First-principles data

RPBE predicts that Si replacing W at the (103)[010] STGB in C11b WSi₂ (one antisite atom per 1.00 nm²) (remark: not checked against measurements) has a segregation energy at the most stable site, relative to a substitutional site in bulk WSi₂ (negative = favorable segregation) of -1.38 eV.

r2SCAN predicts that As substituting for Si at the coincidence interface of tetragonal WSi2(110) with Ti-terminated TiN(111) (substituting on the most compressed Si site, one solute atom per 0.71 nm², matched at 4:9 surface cells, rotated by 0.2°, TiN strained by 1.2% and 0.4%) (remark: not checked against measurements; an idealized interface, with no sites tried inside the TiN) has a solute segregation energy, referenced to a substitutional site in bulk WSi₂ (negative values favour segregation) of -0.50 eV.